Calculated properties

We ran DFT (r2SCAN) on P2PtSr8 (No. 12) and found that its energy of formation is -0.7 eV/atom.